Simulation summary

TiRuRhZn (#99) by TM (remark: doubtful: it includes the strain energy of another functional's geometry) -> formation energy -0.58 eV/atom
CsK2CdF5 (Immm) by SevenNet-l3i5 (machine-learned potential) -> formation energy -2.62 eV/atom
Mo6C5 (#12) by r2SCAN+rVV10 -> formation energy -0.01 eV/atom
EuHg (#221) by PET-OMat-S (machine-learned potential) -> formation energy -0.58 eV/atom
Ti2Si (P-62m) by HSE (remark: doubtful: it includes the strain energy of another functional's geometry) -> formation energy -0.75 eV/atom
B3PN2 (Cmcm) by r2SCAN+rVV10 -> formation energy -0.71 eV/atom
BiSO (#139) by DFT-LDA (remark: doubtful: it includes the strain energy of another functional's geometry) -> formation energy -0.87 eV/atom
AgZn2Ga (#123) by mBEEF (remark: doubtful: it includes the strain energy of another functional's geometry) -> formation energy 0.00 eV/atom
Sr4CuPd3 (#6) by r²SCAN (remark: doubtful: it includes the strain energy of another functional's geometry) -> formation energy -0.43 eV/atom
Fe4Ge (I4/m) by GGA-PBEsol -> formation energy -0.09 eV/atom
YPt5Al2 (I4/mmm) by BEEF-vdW (remark: doubtful: it includes the strain energy of another functional's geometry) -> formation energy -1.06 eV/atom
LaNiSb (#194) by DFT-LDA (remark: doubtful: it includes the strain energy of another functional's geometry) -> formation energy -0.87 eV/atom
Sc6Sn2S (P-3m1) by SOGGA -> formation energy -0.83 eV/atom
Pt5Cu7 (P3m1) by r2SCAN+SOC -> formation energy -0.10 eV/atom
Y3ScIn4 (P4/mmm) by AM05 (remark: doubtful: it includes the strain energy of another functional's geometry) -> formation energy -0.53 eV/atom
Rb3Ag3As2 (#166) by PET-MAD-S 1.6+D3(BJ) (machine-learned potential) -> formation energy -0.41 eV/atom
YPd2Si (Pnma) by rMS-RPBEl (remark: doubtful: it includes the strain energy of another functional's geometry) -> formation energy -1.02 eV/atom
Sn2TiO4 (#135) by MS1 (remark: doubtful: it includes the strain energy of another functional's geometry) -> formation energy -2.12 eV/atom
GdAgSi (#189) by SevenNet-0 (machine-learned potential) -> formation energy -0.60 eV/atom
Nb2Mo2S3Se5 (#8) by r2SCAN+rVV10 -> formation energy -0.99 eV/atom
BiSb3Te6 (#44) by r²SCAN -> formation energy 0.02 eV/atom
SrMg5 (#191) by DFT-LDA -> formation energy -0.05 eV/atom
Hf4Bi5Sb3 (#42) by r²SCAN -> formation energy -0.19 eV/atom
TaW4Mo (#164) by HSE (remark: doubtful: it includes the strain energy of another functional's geometry) -> formation energy -0.08 eV/atom
orthorhombic SrNbO3 by TM (remark: doubtful: it includes the strain energy of another functional's geometry) -> formation energy -2.96 eV/atom
MgCd5S2Se4 (#8) by HSE -> formation energy -0.87 eV/atom
Y3AlN (#63) by DFT-LDA (remark: doubtful: it includes the strain energy of another functional's geometry) -> formation energy -1.03 eV/atom
Mg5ZnS5Se (#146) by GGA-PBEsol -> formation energy -1.27 eV/atom
Na3Bi (sodium bismuthide) (#165) by PET-OMat-S (machine-learned potential) -> formation energy -0.37 eV/atom [expt.: Na3Bi (P63/mmc): formation enthalpy -190.5 kJ/mol]
BaHfP2O8 (C2/m) by r²SCAN -> formation energy -3.18 eV/atom
Hf2Co3Si4 (P21/c) by r²SCAN -> formation energy -0.71 eV/atom
La4N2O (#166) by MACE-MPA-0 (machine-learned potential) -> formation energy -1.70 eV/atom